DFT results

* W-Ni compound WNi3 (P4/mmm, no. 123): WC density of states within about 0.2 eV of the Fermi level 1.396 states/eV per atom, mean Fermi velocity 2.426 10⁵ m/s
* ordered Cd0.6Zn0.4Te (Cm, no. 8): LDA (remark: doubtful: it includes the strain energy of another functional's geometry) formation energy -0.35 eV per atom
* AgC6F5 (Cmcm), +3.38% shear strain between [001] and [100]: PBE0 calculated smallest direct gap 5.425 eV
* Cu4Hg2SiGeS4Se4 (P1, no. 1), at 4 GPa: HSE06 calculated smallest direct gap 1.219 eV
* InGa4Al2P7 (R3m): SevenNet-0 (machine-learned potential) lowest optical phonon at the zone centre (negative if imaginary) 34.98 cm⁻¹
* Au3Cu (Pm-3m), +2% biaxial strain in the (111) plane: EAM (force field) energy relative to the unstrained cell 7.544 meV/atom, mean in-plane stress, positive in tension 3.675 GPa
* rubidium lithium chromium hydride Rb2LiCrH6 (P-3m1, no. 164): LDA calculated band gap 2.01 eV
* ordered Si0.75Ge0.25C (Amm2, no. 38), at 3 GPa: GFN1-xTB (tight binding) volume 11.9 Å³ per atom
* C16H4F10N4 (P-1, no. 2): r2SCAN+D3(BJ) (remark: doubtful) hole mass (harmonic mean over directions) 2.705 m_e
* PtMo2Se2Te4 (P-6m2, no. 187), +2% biaxial strain in the (0001) plane: HSE12 density of states within about 0.2 eV of the Fermi level 0.186 states/eV per atom
* RaAg2SiS4 (I222, no. 23): PBEsol mean electron effective mass 0.25 electron masses
* Co-Pd-Zn compound CoPd2Zn (P4mm, no. 99): PBEsol lowest optical phonon at the zone centre (negative if imaginary) 115.2 cm⁻¹